Computed values

- EuGe2-type barium disilicide, biaxially strained by -1.5% in the (11-20) plane: SCAN+rVV10 (remark: doubtful) mean Fermi speed 5.747 10⁵ m/s
- ordered PdIn0.5Al0.5 (space group Fm-3m, cubic): GGA-PBEsol (remark: doubtful) mean Fermi speed 10.83 10⁵ m/s
- B2 PdMn (space group Pm-3m, cubic): r²SCAN (remark: not the ground state; doubtful) mean Fermi speed 5.457 10⁵ m/s
- AuSr2 (space group I4/mmm, tetragonal): GGA-PBEsol mean Fermi speed 4.688 10⁵ m/s, arithmetic mean of the Voigt and Reuss shear moduli 13.18 GPa, Young's modulus E in the Hill approximation 33.68 GPa, single-crystal elastic constant C11 53.42 GPa, single-crystal elastic constant C12 16.91 GPa, single-crystal elastic constant C13 13.49 GPa
- ZnNiSc2 (space group P4/mmm, tetragonal): HSE (remark: doubtful) mean Fermi speed 5.265 10⁵ m/s
- Ag2Pd (space group P-3m1, trigonal): revTPSS (remark: doubtful) mean Fermi speed 7.754 10⁵ m/s
- Ca2AgIn (space group P4/mmm): r2SCAN-L (remark: doubtful) mean Fermi speed 5.041 10⁵ m/s
- AuTa (space group P21/m, monoclinic), cell parameters taken from VAu: optB88-vdW mean Fermi speed 5.239 10⁵ m/s